First-principles data

compound  symmetry  system  functional  average bond length from Cl to its 6 closest atoms [Å]  average bond length from Br to its 6 closest atoms [Å]
K4BrClI2  P2_1/m, monoclinic  (2+2) SL  LDA  3.119  3.226